At the MACE-MPA-0 (machine-learned potential) level, ordered In$_{0.5}$Al$_{0.5}$N (11$\bar{2}$0) (R3m) (5.0 Å slab) shows a γ$_{surf}$ of 1.50 J m-2.

At the SCAN level, the neutral In self-interstitial in InAl$_2$AsSb$_2$ (I$\bar{4}$m2) (30-atom simulation cell) shows a computed largest gap near E$_F$ of 0.319 eV and a computed occupied-unoccupied gap of 0.000 eV.

At the PBE+D3(BJ) level, the (001) surface of Na2CdSnS4 (I-42m) (9.9 Å film) shows an electron affinity χ of 5.67 eV.

According to DFT-LDA, Pb substituting for Y in ScYAlN3 (P3m1) (1 in 4) has a computed largest gap near E$_F$ of 0.322 eV and a computed occupied-unoccupied gap of 0.000 eV.

According to GGA-PBEsol, lithium magnesium nitride (001) (Pnma) (5.0 Å slab) has a γ$_{surf}$ of 1.85 J m-2.

According to GGA-PBE, HgZnSe2 (P63mc) (remark: doubtful) has an elastic tensor component C$_{44}$ of 16.14 GPa, a polycrystalline Poisson's ratio ν (Hill average) of 0.338, an aggregate compressional wave velocity V$_P$ of 3.313 km s⁻¹, an aggregate shear-wave velocity V$_S$ of 1.640 km s⁻¹ and a θ$_D$^el of 182.7 K.

According to GGA-PBE, MgCuIn4S8 (F-43m) (remark: doubtful: it includes the strain energy of another functional's geometry) has a formation energy from the elements of -0.61 eV atom⁻¹.

According to HSE06@PBE, 2H-silicon carbide (10$\bar{1}$0) (P6$_3$mc) (10.7 Å layer with hydrogen surface passivation) has an ionization potential of 5.56 eV.

At the GGA-PBE level, the (11-20) surface of BeZnS2 (R3m) (9.0 Å film) shows an electron affinity χ of 3.48 eV.

According to PW91, monoclinic zinc tungstate (001) (5.0 Å slab) has a computed minimum direct energy gap of 3.813 eV.

According to GGA-PBEsol, a neutral N vacancy in rock-salt ScN (Fm-3m) (54-atom cell) has a near-Fermi-level density of states (DOS, window half-width ≈ 0.4 eV) of 0.117 states/eV per atom.

At the GGA-PBEsol level, Ta$_5$NbC$_3$N$_3$ (010) (Amm2) (9.1 Å slab) shows a workfunction of 4.43 eV.

According to GGA-PBEsol, Cd incorporated on the Ga sublattice (site 2 of 2) in Lu$_3$GaO$_6$ (R$\bar{3}$) (1 out of 4) has a substitution energy of 4.27 eV.

According to PBE+D3(BJ), ordered Sn$_{0.5}$Si$_{0.5}$ (100) (Pmma) (4.2 Å layer with hydrogen surface passivation) has an electron affinity χ of 3.23 eV.

According to HSE06 hybrid DFT, InGa3N4 (P-43m) (remark: doubtful: it includes the strain energy of another functional's geometry) has a ΔE$_{mix}$ vs. F$\bar{4}$3m InN and F$\bar{4}$3m GaN of 44.95 meV/atom.

According to GGA-PBE, a 2D sheet of Al$_4$Ta$_3$NbTe$_{16}$ has a near-Fermi-level density of states (DOS, window half-width ≈ 0.4 eV) of 0.367 states/eV per atom.

According to PET-MAD-S 1.6 (machine-learned potential), GaVSe$_4$ (C2) has a cell volume per atom of 26.9 Å^3/atom.

At the SevenNet-l3i5 (machine-learned potential) level, neutral interstitial H in ordered Si$_{0.5}$Ge$_{0.5}$ (P2$_1$) (32-atom supercell, Ge-rich conditions) shows an energy of formation of 0.78 eV.

At the MACE-MPA-0 (machine-learned potential) level, Hf4Nb2CN5 (P-3m1) shows an elastic tensor component C$_{44}$ of 142.5 GPa and a polycrystalline Poisson's ratio ν (Hill average) of 0.260.

According to GGA-PBE, Hf2W2C3 (R-3m) has a unit-cell edge length a of 3.166 Å and a lattice parameter c of 30.94 Å.

At the r2SCAN+D3(BJ) level, ordered In$_3$Te$_{3.5}$Se$_{0.5}$ (R3m) (dopants far apart) (remark: doubtful) shows a near-Fermi-level density of states (DOS, window half-width ≈ 0.4 eV) of 0.218 states/eV per atom.

According to GGA-PBE, ordered Zr$_{0.5}$Ti$_{0.5}$O$_2$ (100) (I$\bar{4}$m2) (7.8 Å slab) has a γ$_{surf}$ of 0.58 J m-2.

According to GGA-PBE, Mg$_2$ZnSi$_2$ (001) (P2/c) (10.0 Å slab) has a workfunction of 3.31 eV.

According to vdW-DF, a neutral C vacancy in TiC (R-3m) (under +3% of biaxial strain in the (111) plane, 32-atom cell, C-rich) (remark: doubtful: it includes the strain energy of another functional's geometry) has an energy of formation of 1.11 eV.

At the AM05 level, HfTi$_2$N$_3$ (P$\bar{3}$m1) shows a near-Fermi-level density of states (DOS, window half-width ≈ 0.4 eV) of 0.369 states/eV per atom.

At the DFT-LDA level, a sheet of ZrSnS4 (P2/m) (2 layers) shows an ionization potential of 6.71 eV.

According to DFT-LDA, Pb incorporated on the In sublattice in β-indium monoselenide (1 out of 16) has a computed occupied-unoccupied gap of 0.000 eV.

At the GGA-PBE level, rhombohedral antimony (11$\bar{2}$0) (R$\bar{3}$m) (15.1 Å slab) (remark: doubtful: it includes the strain energy of another functional's geometry) shows a γ$_{surf}$ of 0.36 J m-2.

According to GGA-PBE, the (001) surface of diamond-cubic Ge (Fd-3m) (10.1 Å film, hydrogen-capped) has a film thickness t between the outermost non-hydrogen atom centers of 8.525 Å and a closest contact distance among atoms other than hydrogen of 2.472 Å.

According to MACE-MPA-0 (machine-learned potential), NaCu$_3$TiSe$_4$ (P$\bar{4}$3m) has a formation energy from the elements of -0.70 eV atom⁻¹.

At the r2SCAN+SOC level, Sb incorporated on the Pb sublattice in Sn$_2$PbSi (P2$_1$/m) (1 out of 8) shows a near-Fermi-level density of states (DOS, window half-width ≈ 0.4 eV) of 0.158 states/eV per atom.

According to MACE-MPA-0 (machine-learned potential), Sr$_2$HfZrO$_6$ (C2/m) has a bulk modulus B$_0$ of 154 GPa.